Calculated properties

- reaction Mo((CH3)3CN)2(N(CH3)2)2* → Mo((CH3)3CN)2(N(CH3)2)* + N(CH3)2* on Mo(110) precovered with 1.7 N(CH3)2 per nm², 1.75 nm² surface supercell: optB88-vdW//rev-vdW-DF2 (remark: the same calculation in rev-vdW-DF2 missed its lab check on clean surfaces' barriers) transition-state energy relative to the adsorbed reactant 0.32 eV, apparent activation energy relative to the gas-phase reactant -3.93 eV, change in apparent activation energy relative to the clean surface, both measured from the gas phase 0.08 eV
- cyclo[C(C(CH3)2)CHCHC(CH3)(O)CHCH]* → cyclo[C(C(CH2)(CH3))CHCHC(CH3)(O)CHCH]* + H* on Ru(10-11): r2SCAN+rVV10//rev-vdW-DF2 (remark: the same calculation in rev-vdW-DF2 missed its lab check) transition-state energy relative to the adsorbed reactant 0.42 eV
- CH3CH2CH2(ads) → CH3CHCH2(ads) + H(ads) on the Ni(111) surface: rev-vdW-DF2 (remark: this method missed its lab check) transition-state energy relative to the adsorbed reactant 0.16 eV
- the reaction C2H5* → C2H4* + H* on Al/Ni-terminated NiAl(110) precovered with 4.3 CN per nm², 0.94 nm² cell: r2SCAN+rVV10//rev-vdW-DF2 (remark: the same calculation in rev-vdW-DF2 missed its lab check on clean surfaces' barriers; the search may have missed a lower arrangement of the layer) transition-state energy relative to the adsorbed reactant 0.78 eV, Ea of the reverse step, with the products adsorbed apart as the reference 0.75 eV, change in apparent activation energy relative to the clean surface, both measured from the gas phase 0.00 eV
- reaction CH2CCH* → CH2C* + CH* on Ru/Si-terminated CsCl-type RuSi(110): r2SCAN+rVV10//rev-vdW-DF2 (remark: the same calculation in rev-vdW-DF2 missed its lab check) transition-state energy relative to the adsorbed reactant 0.92 eV
- the reaction Al(CH3CH(CH2)CH3)I2* → AlI2* + CH3CH(CH2)CH3* on Al/Sc-terminated Al3Sc(111): r2SCAN+rVV10//rev-vdW-DF2 (remark: the same calculation in rev-vdW-DF2 missed its lab check) transition-state energy relative to the adsorbed reactant 1.22 eV, apparent activation energy relative to the gas-phase reactant -1.26 eV
- the reaction CH3NH* → CH3* + NH* on N-terminated ε-TaN(10-11): RPBE//rev-vdW-DF2 transition-state energy relative to the adsorbed reactant 1.39 eV
- the reaction SiCl(CH3)2* → Si(CH3)2* + Cl* on Co(0001): rev-vdW-DF2 (remark: this method missed its lab check) transition-state energy relative to the adsorbed reactant 0.02 eV
- CHNH* → CH* + NH* on the Si-terminated TiSi(210) surface (b < c < a): optB88-vdW//rev-vdW-DF2 (remark: the same calculation in rev-vdW-DF2 missed its lab check) transition-state energy relative to the adsorbed reactant 0.89 eV
- WF4(ads) → WF3(ads) + F(ads) on the W(110) surface: optB88-vdW//rev-vdW-DF2 (remark: the same calculation in rev-vdW-DF2 missed its lab check) transition-state energy relative to the adsorbed reactant 0.67 eV, apparent activation energy relative to the gas-phase reactant -3.66 eV
- CH2CHCHCCH2(ads) → CH2CCHCCH2(ads) + H(ads) on Si-terminated PtSi(011) (axes b < a < c): optB88-vdW//rev-vdW-DF2 (remark: the same calculation in rev-vdW-DF2 missed its lab check) transition-state energy relative to the adsorbed reactant 1.91 eV, apparent activation energy relative to the gas-phase reactant -1.02 eV
- decomposition CH3CHCH2* → CH3CHCH* + H* over MnP-structured RhSi (011), Si termination, axes b < a < c: RPBE//rev-vdW-DF2 transition-state energy relative to the adsorbed reactant 1.06 eV, apparent activation energy relative to the gas-phase reactant 0.81 eV